Simulation summary

[GAM] Co2Al3Si (No. 224): vL (polycrystal) = 6.744 km/s, vt (polycrystal) = 3.222 km/s, θD from elastic constants = 447.4 K
[GGA-PBEsol] CaLaRu4P4 (No. 65) (remark: doubtful: it relaxed to a cell whose proportions differ from the given one's by over 8%): vL (polycrystal) = 5.760 km/s, vt (polycrystal) = 3.476 km/s, θD from elastic constants = 452.1 K
[MACE-MPA-0 (machine-learned potential)] Ce3GaN (Pm-3m): vL (polycrystal) = 3.894 km/s, vt (polycrystal) = 2.074 km/s, θD from elastic constants = 244.2 K
[PET-OMAD-S (machine-learned potential)] Cu3In (Pm-3m): vL (polycrystal) = 4.258 km/s, vt (polycrystal) = 2.054 km/s, θD from elastic constants = 287.8 K
[PET-OMAD-S (machine-learned potential)] Pd3In (No. 221): vL (polycrystal) = 4.306 km/s, vt (polycrystal) = 1.926 km/s, θD from elastic constants = 258.6 K
[r²SCAN] EuPd2Pt2Ag (Imm2): vL (polycrystal) = 4.030 km/s, vt (polycrystal) = 2.034 km/s, θD from elastic constants = 258.6 K
[GGA-PBEsol] CdInGaSe2Te2 (No. 5): vL (polycrystal) = 3.032 km/s, vt (polycrystal) = 1.679 km/s, θD from elastic constants = 178.8 K
[GGA-PBEsol] Ga3BP3As (Amm2): vL (polycrystal) = 6.295 km/s, vt (polycrystal) = 3.725 km/s, θD from elastic constants = 465.6 K
[HSE] TiTaWAl (No. 216): vL (polycrystal) = 5.179 km/s, vt (polycrystal) = 2.657 km/s, θD from elastic constants = 349.5 K
[GGA-PBEsol] BaCa5Sr3Mg3 (No. 35): vL (polycrystal) = 3.588 km/s, vt (polycrystal) = 2.034 km/s, θD from elastic constants = 197.4 K
[GGA-PBEsol] InAlGa2P2Bi2 (Amm2): vL (polycrystal) = 3.884 km/s, vt (polycrystal) = 2.086 km/s, θD from elastic constants = 231.7 K
[PET-OMat-S (machine-learned potential)] ZrTiMn4 (No. 216): vL (polycrystal) = 5.441 km/s, vt (polycrystal) = 2.324 km/s, θD from elastic constants = 328.3 K